First-principles data

We ran r²SCANh on Ti2ON2 (space group P1) and found that its enthalpy of formation is -2.17 eV per atom.

We ran DFT-r2SCAN on GaLaBa2S5 (space group Pbcm, orthorhombic) and found that its magnetic moment is 0.00 Bohr magnetons per atom.

We ran r²SCAN+U on gadolinium cuprate (space group I4/mmm) and found that its magnetic moment is 0.00 Bohr magnetons per atom.

We ran PBEsol+DMFT at 600 K, paramagnetic on CdI2-type cobalt dioxide (double counting: following, kelvin: 600) and found that its DMFT band gap in the paramagnetic phase is 0.0 eV, its effective mass enhancement from dynamical mean-field theory is 2.00, its Sommerfeld parameter γ per f.u. in dynamical mean-field theory (DMFT) is 19.9 mJ/(mol K²), its largest persistent on-site moment along one axis in the paramagnetic DMFT solution is 0.70 μB and its maximum instantaneous local moment along a single axis (DMFT) is 1.57 μB.

We ran r²SCAN+rVV10 on the (110) Zn$_{2}$SnSb$_{2}$ surface (space group Cmcm) and found that its surface formation energy is 0.60 J m⁻².

When NaMgHf3N5 (space group Cm) is calculated with DFT-r2SCAN, the rigidity modulus is 136 GPa and the modulus of elasticity in tension is 328 GPa.

When YCu2 (space group Imma) is calculated with DFT-r2SCAN, the ρ is 6.77 g/cm3, the energy relative to the most stable decomposition products is -17 meV atom⁻¹, the cohesive energy (E$_{coh}$) is 4.22 eV per atom and the density of states at the Fermi energy is 0.60 per eV per atom.

We ran r²SCAN+U on Mg$_{2}$MnSc$_{2}$V$_{3}$O$_{2}$(PO$_{4}$)$_{4}$(OH)F (space group P1) and found that its rigidity modulus is 36 GPa and its modulus of elasticity in tension is 93 GPa.

When the (20$\bar{1}$) Co$_{3}$Si$_{5}$ surface (space group C2/m) (spin-restricted) is calculated with DFT-r2SCAN, the surface formation energy is 1.68 J m⁻².

We ran DFT-r2SCAN on Sr$_{3}$Tm$_{2}$Si$_{5}$ (space group Cmcm) and found that its ρ is 5.02 g/cm3, its energy relative to the most stable decomposition products is 98 meV atom⁻¹ and its density of states at the Fermi energy is 0.41 per eV per atom.

We ran r²SCAN+U on RbMoO$_{2}$ (space group R$\bar{3}$m) and found that its largest site-resolved magnetic moment is 1.79 μB, its μ$_{0M}$ is 0.00 T and its energy by which FM order is favored over the best competing order is -39 meV per magnetic atom.

We ran r²SCAN+U on monoclinic lanthanum nickel manganite and found that its ρ is 6.93 g/cm3 and its energy relative to the most stable decomposition products is -49 meV atom⁻¹.

When K3BiO4 (space group P2/c) is calculated with DFT-r2SCAN, the O$_{2}$ release energy is 1.65 eV per molecule and the relative mass loss Δm/m$_{0}$ for the first O$_{2}$ release step is 4.1 %.

When AgGa$_{4}$P$_{3}$Se$_{2}$ (space group P1) is calculated with r²SCAN+rVV10, the magnetic moment is 0.00 Bohr magnetons per atom.

Experimentally, CaI2 (P-3m1) has a cohesive energy of 3.18 eV per atom (heats of formation). When calcium iodide (space group Pbcn) is calculated with diffusion Monte Carlo on cohesion (with LDA's fixed nodes), the E$_{coh}$ (DMC) is 3.40 eV per atom.

We ran r²SCAN+rVV10 on Cr$_{2}$RuS$_{5}$ (space group C2/c) and found that its magnetic moment is 0.00 Bohr magnetons per atom.

We ran r²SCAN+rVV10 on Sc$_{3}$AsO$_{6}$ (space group P3) and found that its magnetic moment is 0.00 Bohr magnetons per atom.

When MnZrF$_{8}$ (space group C2) is calculated with r²SCAN+U, the incompressibility is 31 GPa.

We ran r²SCAN+rVV10 on ZnHfS3 (space group Pnma) (no spin) and found that its ρ is 5.32 g/cm3 and its cohesive energy (E$_{coh}$) is 4.84 eV per atom.

We ran DFT-r2SCAN on Sc$_{2}$InN$_{3}$ (space group P$\bar{3}$m1) and found that its magnetic moment is 0.00 Bohr magnetons per atom.

We ran r²SCAN+rVV10 on Sc$_{2}$SiSe$_{5}$ (space group P$\bar{1}$) and found that its cell volume per atom is 24.0 Å3/atom.

When the (101) FeRhAl$_{2}$ surface (space group P4/mmm) is calculated with DFT-r2SCAN, the surface formation energy is 2.29 J m⁻².

We ran DFT-r2SCAN on CuZr$_{2}$O$_{5}$ (space group Cc) and found that its enthalpy of formation is -2.94 eV per atom.

When Fe$_{6}$InSn (space group P$\bar{6}$m2) is calculated with DFT-r2SCAN, the largest site-resolved magnetic moment is 2.76 μB, the μ$_{0M}$ is 1.62 T, the magnitude of the spin polarisation P at the Fermi energy is 23 % and the energy by which FM order is favored over the best competing order is 42 meV per magnetic atom.

When the (10-1) surface of Sr8Ru4WTeO24 (space group P2/m) is calculated with DFT-r2SCAN (remark: perhaps lowered by a distortion), the surface formation energy is 0.91 J m⁻².

We ran r²SCAN+U on TlFeO4C (space group P6_3/m, hexagonal) and found that its ρ is 5.41 g/cm3 and its energy relative to the most stable decomposition products is 85 meV atom⁻¹.

We ran r²SCAN+rVV10 on Ca$_{8}$As$_{5}$S (space group I$\bar{4}$) and found that its enthalpy of formation is -1.51 eV per atom.

We ran DFT-r2SCAN on the (110) surface of Mo2Fe3Si (space group P4332) and found that its surface formation energy is 2.67 J m⁻².

We ran DFT-r2SCAN on Tl2RaGeTe4 (space group P-421c) and found that its rigidity modulus is 9 GPa and its modulus of elasticity in tension is 25 GPa.

We ran DFT-r2SCAN on TiAg$_{5}$Hg (space group Pmma) and found that its enthalpy of formation is -0.02 eV per atom.

We ran diffusion Monte Carlo on cohesion (with LDA's fixed nodes) on barium orthoborate (space group R$\bar{3}$c) and found that its E$_{coh}$ (DMC) is 6.14 eV per atom.

We ran DFT-r2SCAN on the (11$\bar{1}$) ordered SrMg$_{1.5}$Zn$_{0.5}$P$_{2}$ surface (space group Pm) and found that its surface formation energy is 0.58 J m⁻².